Calculated properties

compound & space group & case & method & density of states within about 0.4 eV of the Fermi level [states/eV per atom] \\
\hline
Al2 Ni1 & I4/mmm & In-for-Al substitution (10-fold site), 1 in 20 & r2SCAN+SOC & 0.369 \\